Calculated properties

The reaction AsH* → As* + H* (decomposition of an adsorbed fragment; the group's H moves to a surface Ge atom that is two bonds from its site) bridging the two atoms of one dimer (Ge and Ge) on Si(001)-2×1 topped by a layer of Ge and otherwise clean (2.36 nm² supercell) was studied in r2SCAN+rVV10 (remark: not checked against measurements; the path was followed in a higher electronic state), where its reaction energy equals 0.26 eV. Within harmonic transition-state theory on optB88-vdW//rev-vdW-DF2, the reaction MoO2Cl2* + SiI3* → MoO2Cl* + SiClI3* on Si-terminated hexagonal MoSi2(10-11) (remark: the same calculation in rev-vdW-DF2 missed its lab check on barriers; the surface itself rearranges; an adsorbate has partly split; a lower path, on which other bonds change too, may exist) is found to have a base-10 logarithm of the per-site forward rate constant in s⁻¹ at 200 °C and unit coverages of -8.9, a base-10 logarithm of the per-site forward rate constant in s⁻¹ at 300 °C and unit coverages of -5.1 and a base-10 logarithm of the per-site forward rate constant in s⁻¹ at 400 °C and unit coverages of -2.4. Within RPBE on r2SCAN geometries, Be on W's site in amorphous W2N (mean over sites) (remark: not checked against measurements; a learned potential made the glass; only 2 sites gave a value; sites were chosen for an easy hop of the host's atom) is found to have a dopant–vacancy pair binding energy, adjacent W vacancy, positive if attractive of 0.17 eV and a vacancy-assisted diffusion activation energy measured from the W self-diffusion value (difference of migration barriers, less the binding to the vacancy) of -1.11 eV. Within BEEF-vdW on rev-vdW-DF2 geometries, an ordered monolayer of the phosphonic acid C11H23O3P (R-PO(OH)2 → RPO3H* + H*, R = undec-10-enyl, H* on a surface anion) on adsorbate-free monoclinic WO3(001) surface (remark: this kind of calculation missed its lab check; at one density or more, protons moved, so the layer isn't quite the equation's product) is found to have a surface density that minimises the energy per molecule, of the two values 1.84 and 3.69 of 1.84 molecules/nm². Within r2SCAN with HSE06 band edges, a fluorine interstitial defect (F_i) in ζ-Nb2O5 (chemical potentials referenced to the elemental phases) (remark: a lower state may be missing; the guest may have taken a host atom's site; not checked against measurements) is found to have an E_form (EF at midgap) of -0.10 eV and a most stable charge state with the Fermi level at midgap of 1 e. Within PBEsol on r2SCAN+rVV10 geometries, RP Ca4Ti3O10 (film with 0% equibiaxial strain in the (001) plane, P21/c symmetry, Ruddlesden-Popper prototype cell axes, a ≤ b) (remark: not checked against measurements; the Ruddlesden-Popper cell can't hold tilts that may lower it) is found to have a mean Born dynamical charge of calcium in the a direction of 2.39 e, an average Ca Born charge Z* parallel to b of 2.39 e, an average dynamical effective charge of calcium in the c direction of 2.59 e, a mean Born dynamical charge of titanium in the a direction of 6.84 e, an average Ti Born charge Z* parallel to b of 6.84 e and an average dynamical effective charge of titanium in the c direction of 6.09 e. Within transition-state theory on PBEsol, one Nb adatom at the A step of Ru(0001), the step with a square microfacet (remark: the same calculation in r2SCAN+rVV10 missed its lab check on barriers) is found to have a jump rate per path parallel to the step at its foot, 25 °C of 0.0020 s⁻¹, a jump rate per path parallel to the step at its foot, 100 °C of 2.4 s⁻¹, a jump rate per path parallel to the step at its foot, 250 °C of 7900 s⁻¹ and a jump rate per path parallel to the step at its foot, 400 °C of 700000 s⁻¹. Within ωB97M-V/SMD//B3LYP-D4 with 12 explicit outer waters, the [CeF4(H2O)4]/[CeF4(H2O)3]⁻ + H2O couple in water (remark: the method's mean absolute error on like measurements is 0.19 V) is found to have an E° vs SHE of 0.92 V. the aqueous cleavage of the Si-P bond of Si(OH)3-PH2 (a cluster model of phosphorus-doped silicon) by HF (adduct-free direct alternative to the lowest reaction path identified, at 1 M etchant with 3 more explicit waters) was studied in DLPNO-CCSD(T)/CBS//B3LYP-D4 plus ωB97M-V/SMD solvation (remark: this method missed its lab check), where its Gibbs free energy barrier at 25 °C (largest rise from the reactants or any preceding minimum) equals 86.3 kJ/mol. Within r²SCAN, an O atom (bonded to 1 In and 2 Zn; 3.12 Å from the defect) at an O vacancy with one H 2.2 Å away (charge -1; as H on metal; the missing O was bonded to 3 Ga; the metals nearest to the vacant site are Ga at 1.6 Å, Ga at 1.6 Å, Ga at 2.5 Å, Ga at 3.2 Å and Ga at 3.3 Å) in amorphous oxide with a metal composition of In:Ga:Zn = 1:3:2 (remark: such values missed their lab check; a learned potential made the glass; metals trap two of the electrons, and in HSE06 such forms are almost never as stable as charge +1) is found to have a ¹⁷O QCC (C_Q) of 3.54 MHz and an asymmetry parameter of the nuclear quadrupole interaction of 0.24. a Si dangling bond bonded to two O atoms and one Si atom near the interface between SiO2 and Si(001) in model 2 (0.9 Å into the amorphous SiO2 from interface 1, total charge 0, reaction: Si-H + H2S → Si-SH + H2) was studied in r²SCAN (remark: one path at one site in one model; not checked against measurements), where its barrier for the forward reaction equals 1.67 eV, its ETS − EFS equals 1.31 eV and its total-energy change from initial to final state equals 0.37 eV. Within RPBE//rev-vdW-DF2, the reaction 1/14 Mo5Si3(s) + SiH2Cl2(g) → 5/14 MoSi2(s) + 1/2 SiCl4(g) + H2(g) (remark: not checked against measurements) is found to have a ΔE_elec of reaction of -0.23 eV, a reaction Gibbs energy at 200 °C with all gaseous species at partial pressures of 1 bar of -0.40 eV, a reaction Gibbs energy at 300 °C with all gaseous species at partial pressures of 1 bar of -0.43 eV and a reaction Gibbs energy at 400 °C with all gaseous species at partial pressures of 1 bar of -0.46 eV. Within r2SCAN on a learned potential's geometries, an extra Cl atom in amorphous W4N (mean over cells) (remark: an unconverged hop may be higher; a learned potential made the glass) is found to have a mean hop length along the easiest endless path of 1.1 Å. Within ωB97X-D3(BJ), the transition structure for NiH(CH3)Cl2 formation from NiCl2 and CH4 by gas-phase oxidative addition (via the spin-triplet route) is found to have a breaking carbon–hydrogen bond distance of 2.89 Å, a Mayer bond order of the breaking C–H bond of 0.00, a r_Ni–C (forming bond) of 2.20 Å, a forming-bond Ni-C Mayer BO of 0.50, a r_Ni–H (forming bond) of 1.40 Å and a forming-bond Ni-H Mayer BO of 0.78. the aqueous oxidation of the Si-Si bond of Si(OH)F-Si on an edge of a ten-atom cage cut from silicon and capped with H, as on a (100) face (a cluster model of silicon) by peracetic acid with HF (3 further explicit waters, etchant at 1 mol/L, its parts already together, multistep oxidation) was studied in PBE0-D3(BJ)/SMD//B3LYP-D4 (remark: this method missed its lab check), where its ΔG of the reactant complex vs. separated reactants (25 °C) equals 11.3 kJ/mol, its Gibbs free energy of the first intermediate (adduct) relative to the separated reactants at 25 °C equals 45.2 kJ/mol, its Gibbs free energy of the second intermediate (adduct) relative to the separated reactants at 25 °C equals 38.5 kJ/mol, its Gibbs energy of the third transition state relative to the separated reactants (Si-O forms, Si-Si breaks, O-O breaks and 4 H transfers, 25 °C) equals 51.5 kJ/mol and its product-complex free energy at 25 °C, referenced to the free reactants equals -496.2 kJ/mol. a free-standing (001) film of 6 cation layers cut from antipolar orthorhombic (Pbca) ZrO2 (indexed on a 10.1 × 5.3 × 5.1 Å cell, bare, doped with 1 Sr for Zr and 1 O vacancy per 53 Å² cell, dopants in the outermost cation layer) was studied in LDA on r2SCAN+rVV10 geometries (remark: the same calculation in r2SCAN+rVV10 missed its lab check; the doped film is only metastable with the dopants in the middle; includes a rearrangement of a face with the dopants in the middle), where its dopant segregation energy referenced to the mid-film site, negative when segregation is favored equals -1.791 eV per Sr. Within HSE06, a near-interfacial V_Si center in a Si3N4-on-Si(001) stack (2.5 Å into the Si from interface 1, at a site bonded to 4 Si) (remark: one site in one model; includes a wider rearrangement of the stack; the carrier is trapped on other atoms nearby; its rebonding leaves an atom further out short of a bond; not converged with the cell's size; this method missed its lab check; includes rebonding) is found to have an E − Ev of Si for the vertical -1 → -2 transition of 1.46 eV, a relaxation energy after the vertical transition from charge -1 to -2 of 0.46 eV, an E − Ev of Si for the vertical -2 → -1 transition of 0.78 eV, a relaxation energy after the vertical transition from charge -2 to -1 of 0.22 eV and a mass-weighted structural difference between the equilibrium geometries in charge states -1 and -2 of 3.2 amu^½ Å. Within PBEsol on HSE06 geometries, substitutional titanium on the magnesium site (Ti_Mg) in MgO (space group Fm-3m, no. 225) (charge +1, spin 1/2, about D4h symmetry, nucleus: Ti with 6 O at 2.01 to 2.09 Å, part of the defect and with the most spin) (remark: not checked against measurements) is found to have a quadrupole coupling constant eQV_zz/h for titanium-47 of 31.1 MHz. the C54 TiSi2 (113) twin boundary with Mo substituting for Si (areal solute density 1.4 atoms/nm², lattice parameters ordered a < b < c) was studied in PBEsol + Landauer transport (remark: the same calculation in r2SCAN missed its lab check on pure metals' clean boundaries; may not be converged), where its change in specific resistance relative to the clean grain boundary equals 0.080 fΩ m², its area-normalized resistance equals 1.74 fΩ m², its mean reflection coefficient for electrons equals 51.1 % and its Landauer conductance per unit cross-sectional area equals 0.2938 ×10¹⁵ S/m². Zn_Hf near the a-HfO2/a-In3GaZn2O8 interface (5.4 Å from interface 1 in a-HfO2, coordinated by 6 O) was studied in HISS (remark: one site in one model; shallow levels aren't counted), where its stable charge state at the a-In3GaZn2O8 VBM equals 0.00 e and its thermodynamically stable charge state for EF at the a-In3GaZn2O8 CBM equals -2 e. The tantalum-hydrogen pair (Ta_Hf–H_i) in ordered Hf0.5Zr0.5O2 (space group Pc, no. 7) (polar orthorhombic phase, Hf and Zr in alternate (001) planes, charge +1, spin 1/2, about C1 symmetry, nucleus: Zr with 7 O at 2.04 to 2.25 Å, 3.46 Å from the atom with the most spin) was studied in PBEsol on HSE06 geometries (remark: not checked against measurements; this charge is never the stable one; the sign means little, as η is near 1), where its ⁹¹Zr nuclear quadrupole coupling constant (NQCC) equals -19.7 MHz. An O atom (neighbours Zn at 1.99 Å (which has 4 O), Zn at 2.02 Å (4 O), Zn at 2.05 Å (4 O), Zn at 2.20 Å (4 O)) in amorphous In-Zn mixed oxide with a molar In-to-Zn ratio of 1:5 (quenched structure 5, no defects) was studied in LAK ΔSCF on r2SCAN geometries (remark: not checked against measurements; a learned potential made the glass), where its XPS chemical shift ΔEb of the O 1s level relative to its mean in the defect-free film equals -0.12 eV. Within optB86b-vdW on r2SCAN geometries, substitutional tungsten on the rhodium site (W_Rh) in RhSi (space group Pnma, no. 62) (remark: not checked against measurements) is found to have a dissolution energy of W with elemental bulk W and Rh as reference states of 2.36 eV. Within r2SCAN-D4//ωB97X-D3(BJ), the gas-phase silylation Rh(Me-amd)(CO)2 + Si2H6 → Rh(SiH3)(CO)2 + SiH3N(C(CH3)(NCH3))(CH3) (Me-amd: N,N'-dimethylacetamidinate) (remark: not checked against measurements) is found to have an enthalpy of the singlet transition state for step 1 of 2 relative to the separated reactants at 298 K of 36.9 kJ/mol. Within optB88-vdW//rev-vdW-DF2, dissociation of adsorbed SiHCl3 into adsorbed SiHCl2 and adsorbed Cl on Ni-terminated δ-Ni2Si(100), axes ordered b < a < c, at a CO precoverage of 5.7 nm⁻² (surface cell area 1.05 nm²) (remark: the same calculation in rev-vdW-DF2 missed its lab check on clean surfaces' barriers; the layer rearranges into a higher form than its reference, and a lower one may exist; it may split as it lands; the saddle has no imaginary mode on a rigid slab; the barrier may be too low, as DFT didn't follow the whole path) is found to have an energy barrier for the surface reaction from the adsorbed initial state of 0.49 eV. An ordered monolayer of the silanetriol C11H24O3Si (O-H* + R-Si(OH)3 → O-Si(OH)2R* + H2O, R = undec-10-enyl) on β-Si3N4(0001) with 6.0 OH and 6.0 NH per nm² (4 molecules per nm², 2 per cell) was studied in rev-vdW-DF2 (remark: the silanes aren't cross-linked), where its number of gauche defects in the chains equals 0 per cell, its average number of bonds anchoring the adsorbate to the surface equals 1 per molecule and its mean bond length between adsorbate Si and surface O equals 1.65 Å. Within r2SCAN-D4//ωB97X-D3(BJ), gaseous InBr3(C2H4) (name: tribromo(ethylene)indium) (remark: not checked against measurements; another form is lower in this method) is found to have an adiabatic electron affinity EA_ad (anion fragments into a weakly bound complex) of 2.13 eV and a VDE (fragmented anion, loosely held together) of 3.39 eV. An O atom (bonded to 3 In and 1 Zn; 2.95 Å from the defect) at an O vacancy holding one H (charge -1; as H on metal; the missing O was bonded to 5 Zn; nearest metals Zn at 1.8 Å, Zn at 1.9 Å, Zn at 2.1 Å, Zn at 2.2 Å and Zn at 2.3 Å) in amorphous In-Zn mixed oxide with a molar In-to-Zn ratio of 1:2 was studied in LAK on r2SCAN geometries (remark: such values missed their lab check; a learned potential made the glass; it may ionize in a larger cell; metals trap two of the electrons, and in HSE06 such forms are almost never as stable as charge +1), where its ¹⁷O QCC (C_Q) equals 2.44 MHz. Within r2SCAN+rVV10, Al,H-codoped t-ZrO2 (P42/nmc) with 3.12% Al on the cation sublattice and 1.56% H on the anion sublattice (relaxed lattice parameters and positions (zero stress), one Zr31AlO63H SQS, no configurational averaging) (remark: not checked against measurements) is found to have an average ion-clamped dielectric constant ε∞ of 5.08. Within optB88-vdW//rev-vdW-DF2, MoO2Cl2 on Si-precovered (8.9 nm⁻²), Si-terminated Mo3Si(110) (surface cell area 1.35 nm²) (remark: the same calculation in rev-vdW-DF2 missed its lab check on clean surfaces; an adsorbed state may be short-lived) is found to have an adsorption energy (negative values indicate binding) of -2.63 eV. Within r2SCAN+rVV10, an unsupported (010) nanosheet comprising 6 cationic layers of orthorhombic Pca21-Hf0.5Zr0.5O2 (polar axis c, Hf and Zr in alternate planes, 2×1 cell, bare, doped with 1 La for Hf and 1 interstitial H per 53 Å² cell, dopants in the outermost cation layer) (remark: not checked against measurements; the k-mesh can miss a band edge) is found to have an ionisation potential of the dopant-side surface of 6.32 eV, an E_vac − E_VBM at the far surface of 8.08 eV, an electron affinity of the surface near the dopants of 2.30 eV, a surface electron affinity on the side of the slab furthest from the dopant atoms of 4.06 eV and a computed band gap Eg (counting any surface states) of 4.02 eV. Within ωB97M-V/SMD//B3LYP-D4, the aqueous cleavage of the Si-O bond of Si(OH)F2-OSiH3 (a cluster model of SiO2) by acid hydrolysis with H3O⁺ (no further explicit waters, etchant at 1 mol/L, associative path) (remark: this method missed its lab check; with so few waters the barrier may be far off) is found to have a Gibbs free energy barrier at 25 °C (largest rise from the reactants or any preceding minimum) of 94.6 kJ/mol, a lg(k/s⁻¹) per bond from Eyring theory at 25 °C and c(etchant) = 1 mol/L of -3.8 and a log k2 (Eyring, per bond, k2 in M⁻¹ s⁻¹, 25 °C, infinite dilution) of -3.8.